Computed values

Within GGA-PBEsol, the (010) surface of HfTiSi in Pnma (5.5 Å film) is found to have a near-Fermi-level density of states (DOS, window half-width ≈ 0.2 eV) of 1.040 states/eV per atom.
PdAg3 in P6_3/mmc was studied in GGA-PBEsol, where its near-Fermi-level density of states (DOS, window half-width ≈ 0.2 eV) equals 0.294 states/eV per atom.
Within r²SCAN, the (110) surface plane of Zr2Pt3Si4 in Cmce (10.1 Å thick layer) is found to have a near-Fermi-level density of states (DOS, window half-width ≈ 0.2 eV) of 0.313 states/eV per atom.
Within GGA-PBEsol, La3Co2Ga3 in C2/m is found to have a near-Fermi-level density of states (DOS, window half-width ≈ 0.2 eV) of 0.582 states/eV per atom, a Voigt–Reuss–Hill shear modulus of 33.93 GPa, a VRH Young's modulus of 87.81 GPa, a Poisson's ratio ν_H in the Hill approximation of 0.294, a speed of sound (longitudinal, polycrystalline) of 3.974 km s⁻¹ and a transverse wave speed c_T in a polycrystalline solid of 2.146 km s⁻¹.